Simulation summary

Ni5MgAsP (space group C2/c)
functional: LDA
remark: doubtful: it includes the strain energy of another functional's geometry
formation energy referenced to the Immm phases of MgNi5P2 and MgNi5As2: 4.894 meV per atom

NbTaK2O6 (space group I4mm)
functional: r2SCAN-L
formation energy referenced to the P4mm phases of KNbO3 and KTaO3: 2.516 meV per atom

CaMo6S8 (space group R-3), P substituting for S (next to 1 Ca and 3 Mo), 1 in 16
functional: GFN1-xTB (tight binding)
near-Fermi-level density of states (DOS, window half-width ≈ 0.4 eV): 0.740 states/eV per atom

CsNaCd2Sb2 (space group P-3m1), (11-20) surface, 7.3 Å film
functional: r2SCAN
electron affinity: 3.35 eV

AuLuSi (space group P-6m2), Ge-for-Si substitution (Ge_Si), 1-in-8 replacement
functional: r2SCAN
near-Fermi-level density of states (DOS, window half-width ≈ 0.4 eV): 0.239 states/eV per atom

Zn3PBrI2 (space group Pm), Se-for-P substitution (Se_P), 1-in-4 replacement
functional: PBEsol
calculated width of the largest electronic gap close to E_F: 1.494 eV
calculated E_gap (HOMO-LUMO): 0.000 eV

NiCoSrP2 (space group I-4m2)
functional: PBEsol+DMFT
maximum dynamically screened moment of a d shell in the paramagnetic state: 0.306 Bohr magnetons
largest instantaneous d-shell magnetic moment: 1.411 Bohr magnetons
quasiparticle mass enhancement factor m*/m_b: 1.330

WLuBa2O6 (space group Fm-3m)
functional: PET-OMat-S (machine-learned potential)
C11: 32.97 GPa
C12: 194.6 GPa
C44: 69.77 GPa

Ir6NbTi5 (space group Immm), neutral N at an interstitial site (N_i), supercell size: 24 atoms
functional: MVS
remark: doubtful: the average over energy may be far from the value at the Fermi level itself, and can even change the other way
near-Fermi-level density of states (DOS, window half-width ≈ 0.4 eV): 0.471 states/eV per atom

Al4InAs2Sb3 (010) surface (space group Cm), d_slab = 6.4 Å
functional: r2SCAN
electron affinity: 4.81 eV

Zn2OS (space group I-42d)
functional: RS-DDH
calculated width of the largest electronic gap close to E_F: 2.821 eV
calculated E_gap (HOMO-LUMO): 2.821 eV
measured: ZnO0.5S0.5 (alloy): band gap = 2.6 eV (film)

Na2CsF3 (space group Immm), O-for-F substitution (O_F) (6-fold site), 1-in-15 replacement
functional: r2SCAN
energy of substitution: 4.12 eV